## 2H-WSe2 (P63/mmc) with Cl on 2.08% of the Se sites (6.7×10²⁰ cm⁻³), bulk layered crystal, periodic array of neutral dopants, at the undoped r2SCAN+rVV10 lattice, no spin-orbit coupling
TASK on r2SCAN+rVV10 geometries results
remark: not checked against measurements
energy of the conduction valley at 0.25 of the way from K to H relative to the band edge (undoped host): 0.096 eV
change on doping in the energy of the conduction valley at 0.25 of the way from K to H relative to the band edge: 0.079 eV
depth of the valence valley at K below the valence band edge (undoped host): 0.222 eV
change on doping in the depth of the valence valley at K below the valence band edge: -0.003 eV